According to LDA, Ba2Ti2N3F3 (space group Cm) (remark: doubtful: it includes the strain energy of another functional's geometry) has a formation energy of -2.36 eV/atom. At the RPBE level, TiVO4 (space group #44) (remark: doubtful: it includes the strain energy of another functional's geometry) shows a formation energy of -2.52 eV/atom. At the LDA level, NaTlF4 (space group #166) shows a formation energy of -2.36 eV/atom. According to r²SCAN, In4Ga2P3As3 (space group #8) has a formation energy of -0.39 eV/atom. According to PET-OMat-S (machine-learned potential), ZrHf3Si4 (space group #25) (remark: doubtful: it relaxed to a cell whose proportions differ from the given one's by over 8%) has a formation energy of -0.49 eV/atom. According to r²SCAN, Cr2ZrTiN4 (space group #25) (remark: doubtful: it includes the strain energy of another functional's geometry) has a formation energy of -1.33 eV/atom. According to MACE-MPA-0 (machine-learned potential), CoAg3 (space group #187) has a formation energy of 0.27 eV/atom. At the r²SCAN+SOC level, Ga6AsSb5 (space group #8) (remark: doubtful: it includes the strain energy of another functional's geometry) shows a formation energy of -0.24 eV/atom. At the PET-MAD-S 1.6 (machine-learned potential) level, HfTiN2 (space group #187) shows a formation energy of -1.89 eV/atom. According to PBE, VSn2NbTe8 (space group #10) (remark: doubtful: it includes the strain energy of another functional's geometry) has a formation energy of -0.15 eV/atom. According to PBEsol+D3(BJ), Mg3Zn3STe5 (space group #156) has a formation energy of -0.55 eV/atom. According to PBEsol, BaSi6N8 (space group Imm2) has a formation energy of -1.29 eV/atom. At the r²SCAN level, 15R-zinc sulfide (remark: doubtful: it includes the strain energy of another functional's geometry) shows a formation energy of -0.98 eV/atom. Experimentally, ZnS (phase not stated) has a formation enthalpy of -1.07 eV/atom (298 K). At the PBEsol level, ZrTiGe2 (space group #59) shows a formation energy of -0.61 eV/atom. At the BLYP level, Cd4S2SeTe (space group #156) (remark: doubtful: it includes the strain energy of another functional's geometry) shows a formation energy of -0.58 eV/atom. According to MACE-MPA-0 (machine-learned potential), MnFe2Pd3 (space group #47) has a formation energy of -0.09 eV/atom. According to PBE, FeCSe3 (space group #167) (remark: doubtful: it includes the strain energy of another functional's geometry) has a formation energy of 0.38 eV/atom. According to PBEsol, ScGaO3 (space group R-3) has a formation energy of -2.75 eV/atom. According to SevenNet-0 (machine-learned potential), KLiNb2Se4 (space group P-3m1) has a formation energy of -1.04 eV/atom. According to PBEsol, CaCuHfO4 (space group #107) has a formation energy of -2.45 eV/atom. According to PBEsol, Li2TaNbO6 (space group #83) (remark: doubtful: it includes the strain energy of another functional's geometry) has a formation energy of -2.61 eV/atom. At the PBE level, Hf4Ni7Ge6 (space group #229) shows a formation energy of -0.58 eV/atom. At the MACE-MPA-0 (machine-learned potential) level, HfZrTi2Se8 (space group #25) shows a formation energy of -0.87 eV/atom. According to LDA, ScAl3O6 (space group #6) (remark: doubtful: it includes the strain energy of another functional's geometry) has a formation energy of -3.25 eV/atom.